First-principles data

formula; symmetry; theory; result
CeIBr; No. 194; r²SCAN+rVV10; "Ce–Br nearest-neighbor distance 3.04 Å; Ce–I nearest-neighbor distance 3.22 Å"
Ta₇Se₁₂; No. 12; r²SCAN+rVV10; Ta–Se nearest-neighbor distance 2.56 Å
HgCuCsSe₂; No. 67; r²SCAN+rVV10; "Cu–Se nearest-neighbor distance 2.25 Å; Hg–Se nearest-neighbor distance 2.73 Å; Cs–Se nearest-neighbor distance 3.63 Å"
Sn₃Ni₂La₃; No. 63; r²SCAN; "Ni–Sn nearest-neighbor distance 2.62 Å; La–Sn nearest-neighbor distance 3.21 Å; La–Ni nearest-neighbor distance 3.24 Å"
CuTi₅; No. 189; r²SCAN; "Ti–Ti nearest-neighbor distance 2.70 Å; Ti–Cu nearest-neighbor distance 2.79 Å"
PaEuSr₂O₆; No. 12; r²SCAN; "Pa–O nearest-neighbor distance 2.18 Å; Eu–O nearest-neighbor distance 2.29 Å; Sr–O nearest-neighbor distance 2.49 Å"
Rh₂La₃Ge₃; No. 63; r²SCAN; "Rh–Ge nearest-neighbor distance 2.50 Å; La–Ge nearest-neighbor distance 3.12 Å"
Ga₃Sr₆O; No. 36; r²SCAN; "Sr–O nearest-neighbor distance 2.34 Å; Ga–Ga nearest-neighbor distance 2.55 Å; Sr–Ga nearest-neighbor distance 3.16 Å"
NbSeSBr₂; No. 2; r²SCAN+rVV10; "Se–S nearest-neighbor distance 2.16 Å; Nb–S nearest-neighbor distance 2.48 Å; Nb–Br nearest-neighbor distance 2.74 Å"
C₁₅H₁₃Cl₂NOS; No. 2; r²SCAN+rVV10; "C–H nearest-neighbor distance 1.08 Å; C–O nearest-neighbor distance 1.24 Å; C–C nearest-neighbor distance 1.36 Å; C–N nearest-neighbor distance 1.36 Å; C–Cl nearest-neighbor distance 1.71 Å; C–S nearest-neighbor distance 1.72 Å"
PtCdBi₂O₆; No. 146; r²SCAN; "Pt–O nearest-neighbor distance 2.00 Å; Cd–O nearest-neighbor distance 2.19 Å; Bi–O nearest-neighbor distance 2.32 Å"
Al₃RhGd₃Ge₂; No. 189; r²SCAN; "Rh–Al nearest-neighbor distance 2.66 Å; Al–Ge nearest-neighbor distance 2.78 Å; Gd–Rh nearest-neighbor distance 2.89 Å"
Ca2FeRhSn4; Amm2; r²SCAN; "Fe–Sn nearest-neighbor distance 2.73 Å; Rh–Sn nearest-neighbor distance 2.73 Å; Ca–Rh nearest-neighbor distance 3.08 Å; Ca–Fe nearest-neighbor distance 3.10 Å"
GaPd₂Ca₂; No. 15; r²SCAN; "Pd–Ga nearest-neighbor distance 2.53 Å; Ca–Pd nearest-neighbor distance 3.03 Å"
GaLi₃Rb₂S₄; No. 72; r²SCAN; "Ga–S nearest-neighbor distance 2.30 Å; Li–S nearest-neighbor distance 2.43 Å; Rb–S nearest-neighbor distance 3.48 Å"
Ti₆Li₂O₁₃; No. 12; r²SCAN; "Ti–O nearest-neighbor distance 1.77 Å; Li–O nearest-neighbor distance 1.86 Å"
Tl3La2TmS6; C2/m; r²SCAN+rVV10; "Tm–S nearest-neighbor distance 2.72 Å; La–S nearest-neighbor distance 2.88 Å; Tl–S nearest-neighbor distance 3.19 Å"
In₃NaF₆; No. 225; r²SCAN; "In–F nearest-neighbor distance 2.08 Å; Na–F nearest-neighbor distance 2.24 Å"
NpPb₂TeO₈; No. 14; r²SCAN; "Np–O nearest-neighbor distance 1.82 Å; Te–O nearest-neighbor distance 1.91 Å; Pb–O nearest-neighbor distance 2.39 Å"
C₇H₃AsF₈N₄S₃; No. 2; r²SCAN+rVV10; "C–H nearest-neighbor distance 1.08 Å; C–N nearest-neighbor distance 1.32 Å; C–F nearest-neighbor distance 1.34 Å; C–C nearest-neighbor distance 1.38 Å; N–S nearest-neighbor distance 1.53 Å; As–F nearest-neighbor distance 1.73 Å"
Bi2TeSeCl2; P3m1; r²SCAN+rVV10; "Bi–Se nearest-neighbor distance 2.85 Å; Bi–Cl nearest-neighbor distance 2.95 Å; Bi–Te nearest-neighbor distance 3.00 Å"
SnHPO₄; No. 14; r²SCAN+rVV10; "H–O nearest-neighbor distance 1.01 Å; P–O nearest-neighbor distance 1.52 Å; Sn–O nearest-neighbor distance 2.16 Å"
Pd5Cu2Au5; C2/m; r²SCAN; "Cu–Au nearest-neighbor distance 2.69 Å; Pd–Cu nearest-neighbor distance 2.69 Å; Pd–Au nearest-neighbor distance 2.74 Å; Pd–Pd nearest-neighbor distance 2.75 Å"
Na₆PoO₆; No. 148; r²SCAN; "Po–O nearest-neighbor distance 2.08 Å; Na–O nearest-neighbor distance 2.29 Å"